ordered Ba0.25Sr0.25Ca0.5Ag (R-3m, #166) was studied in r2SCAN, where its colour CIELAB (L*) equals 73, its colour CIELAB (a*) equals -5, its colour CIELAB (b*) equals -7 and its colour CIELAB (C*) equals 9.
ZnNb5B2 (I4/mcm, #140) was studied in r2SCAN, where its colour CIELAB (L*) equals 78, its colour CIELAB (a*) equals 2, its colour CIELAB (b*) equals 0.00 and its colour CIELAB (C*) equals 2.
ordered Mg0.7Zn0.3 (P6_3mc, #186) was studied in r2SCAN, where its colour CIELAB (L*) equals 93, its colour CIELAB (a*) equals 0.00, its colour CIELAB (b*) equals 0.00 and its colour CIELAB (C*) equals 1.
Within r2SCAN, PtYCa2Sr (P4/mmm, #123) is found to have a colour CIELAB (L*) of 81, a colour CIELAB (a*) of 0.00, a colour CIELAB (b*) of 5 and a colour CIELAB (C*) of 5.
Hf2TaAu (P4/mmm) was studied in r2SCAN, where its colour CIELAB (L*) equals 78, its colour CIELAB (a*) equals 0.00, its colour CIELAB (b*) equals 5 and its colour CIELAB (C*) equals 5.
RuCa3C4 (C2/m, #12) was studied in r2SCAN, where its colour CIELAB (L*) equals 69, its colour CIELAB (a*) equals 0.00, its colour CIELAB (b*) equals 0.00 and its colour CIELAB (C*) equals 0.00.
Within r2SCAN, ZnRu5Nb4 (P4/mmm, #123) is found to have a colour CIELAB (L*) of 80, a colour CIELAB (a*) of 1, a colour CIELAB (b*) of -3 and a colour CIELAB (C*) of 3.
Within r2SCAN, Al4Ta2La (I4/mmm, #139) is found to have a colour CIELAB (L*) of 76, a colour CIELAB (a*) of 1, a colour CIELAB (b*) of -7 and a colour CIELAB (C*) of 7.